DFT results

We ran HSE06 ΔSCF on r2SCAN geometries on the nearest metal to an H on metal at an O vacancy holding one H (charge +1) in amorphous InGaZnO4 of low density (5.53 g/cm³) (remark: not checked against measurements; a learned potential made the glass; without the cell's charged background, about 0.2 eV higher per unit of positive charge; some sites include a lasting rearrangement of the glass) and found that its core-level Ga 2p binding-energy shift (relative to its element's mean in the defect-free film, mean over 14 sites where that is Ga) is 0.22 eV, its core-level Ga 2p binding-energy shift (relative to its element's mean in the defect-free film, lowest of 14 sites where that is Ga) is -0.35 eV, its core-level Ga 2p binding-energy shift (relative to its element's mean in the defect-free film, highest of 14 sites where that is Ga) is 0.92 eV, its core-level Ga 2p binding-energy shift (relative to its element's mean in the defect-free film, mean over the 11 sites where it's bonded to 3 O and 1 H) is 0.24 eV, its core-level Ga 2p binding-energy shift (relative to its element's mean in the defect-free film, mean over the 3 sites where it's bonded to 4 O and 1 H) is 0.16 eV and its core-level Zn 2p binding-energy shift (relative to its element's mean in the defect-free film, mean over 4 sites where that is Zn) is 0.63 eV.